Compound & System & Functional & Remark & Result \\
\hline
amorphous indium gallium zinc oxide with an atomic ratio of In:Ga:Zn = 1:4:1 & In atom (bonded to 5 O; 3.08 Å from the defect) at an O vacancy holding one H (charge -1; as H on metal; the missing O was bonded to 3 Ga; nearest metals Ga at 1.5 Å, Ga at 1.6 Å, Ga at 2.1 Å, Ga at 2.7 Å and Ga at 3.4 Å) & HSE06 on r2SCAN geometries & such values missed their lab check, which had only other elements; a learned potential made the glass; metals trap two of the electrons, and in HSE06 such forms are almost never as stable as charge +1 & QCC C_Q for In-115 311 MHz \\
ligand-exchange equilibrium [VO(OH)$_3$] + HF ⇌ [VOF(OH)$_2$] + H$_2$O in water & - & LC-ωPBE-D3(BJ)/SMD//B3LYP-D4 with no outer waters & not checked against measurements, and ωB97M-V/SMD's mean absolute error on binding constants is 8.1 log units & decadic logarithm of K$_{eq}$ at 25 °C 5.1 \\
antipolar orthorhombic (Pbca) HfO2 with Zr on 25% of the cation sites, with the dopants filling adjacent cation planes in turn, normal to the polar phase's a axis & stress-free, Hf24Zr8O64 cell & r²SCAN & - & smallest pseudocubic lattice constant 5.015 Å; intermediate pseudocubic lattice parameter 5.071 Å; maximum pseudocubic lattice parameter 5.240 Å \\
amorphous InGaZnO$_4$ with a low mass density of 5.53 g cm⁻³ & O atom (of those within 4 Å) whose 1s level changes most at an O vacancy (charge 0) & r²SCAN & such values missed their lab check; a learned potential made the glass; some sites may ionize in a larger cell; some sites include a lasting rearrangement of the glass & site-averaged magnitude of C_Q for ¹⁷O coordinated to 1 In and 2 Ga (4 sites) 5.35 MHz; size of the quadrupole coupling C_Q of ¹⁷O (mean over the 7 sites where it's bonded to 1 In, 1 Ga and 1 Zn) 4.30 MHz \\
the reaction TiBr4* → TiBr3* + Br* on Al-terminated γ-TiAl(110) & - & optB88-vdW//rev-vdW-DF2 & this method puts whole depositions too far uphill & Δ$_r$E for separately adsorbed species 0.27 eV \\
the reaction CO* → C* + O* on Mo(110) precovered with 7.1 CO per nm² & 1.12 nm² cell & harmonic transition-state theory on rev-vdW-DF2 & this method missed its lab check on clean surfaces' barriers; the layer rearranges into a higher form than its reference, and a lower one may exist; the barrier may be too high, as the path starts above the reactants' lowest state & base-10 logarithm of the per-site reverse rate constant in s⁻¹ at 300 °C and unit coverages -11.3 \\
ScF3(100) at its fivefold site & reaction Sc* + F* + H(Me2amd)(g) → Sc(Me2amd)* + HF(g) (Me2amd = N,N'-dimethylacetamidinate) at a top Sc atom (originally bonded to 5 F), 1.62 nm² cell & ωB97M-V//r2SCAN+rVV10 & not checked against measurements & energy of reaction for ligand uptake -0.25 eV \\
α-PbO$_2$-type polymorph of TiO$_2$ with 2 substitutional Y (Ti site) and 1 O vacancy per 16 TiO$_2$ units & energetically preferred among sampled configurations, mechanically free & r2SCAN+rVV10 & this method missed its lab check; the rutile cell is partly reconstructed; the rutile cell can't hold a distortion that may lower it; the α-PbO2-type cell is partly reconstructed; these methods wrongly put other TiO2 phases below rutile; the α-PbO2-type cell's phonons weren't tested & E − E$_{rutile}$ -57.8 meV per formula unit \\
e + MoOCl(OH) → O + MoCl(OH)+ + 2e (dissociative ionization, gas phase) & - & CCSD(T)//ωB97X-D3(BJ) & not checked against measurements; some of this molecule's thresholds have a large triples correction & thermodynamic threshold (T = 0 K) 14.67 eV \\
non-crystalline In-Zn oxide of metal composition In:Zn = 1:1 & O atom (bonded to 4 Zn; 3.66 Å from the defect) at interstitial H (charge -1; as a hydroxyl; nearest metals Zn at 2.4 Å, Zn at 2.6 Å, Zn at 2.7 Å, Zn at 2.7 Å and Zn at 2.9 Å) & HSE06 on r2SCAN geometries & such values missed their lab check; a learned potential made the glass; it may ionize in a larger cell; metals trap two of the electrons, and in HSE06 such forms are almost never as stable as charge +1; includes a lasting rearrangement of the glass & ¹⁷O quadrupole coupling constant (C_Q) -1.73 MHz \\
gas-phase dissociative ionization e⁻ + AlH(OSiMe3) → Al(OSiMe3)⁺ + H + 2 e⁻ & - & PBE0-D3(BJ)//ωB97X-D3(BJ) & not checked against measurements & thermodynamic threshold (T = 0 K) 9.91 eV \\
one Rh adatom on free-standing monolayer h-BN with a four-atom hole (one N and its three neighbours) whose 6 rim atoms are replaced by O & - & RPBE on r2SCAN+rVV10 geometries & not checked against measurements & energy barrier for passing through the monolayer from the landing site 0.64 eV \\